Calculated properties

| Crystal | Method | Remark | log10 of the forward rate coefficient in s⁻¹ at 200 °C | log10 of the forward rate coefficient in s⁻¹ at 300 °C | log10 of the forward rate coefficient in s⁻¹ at 400 °C | log10 of the reverse reaction rate per site in s⁻¹ at unit coverages and 300 °C |
|---|---|---|---|---|---|---|
| splitting of CH3C(CH2)CHC(CH2)(CH3)O* into co-products CH3C(CH)CH2* and CH3C(CH2)O* on the (10-15) face of ruthenium | harmonic transition-state theory on RPBE//rev-vdW-DF2 | - | 5.4 | 6.8 | 7.7 | -3.4 |
| CCCHCHCC* → CCHCHCC* + C* on Mo(111) | harmonic transition-state theory on rev-vdW-DF2 | this method missed its lab check on barriers | 1.2 | 3.3 | 4.8 | 8.5 |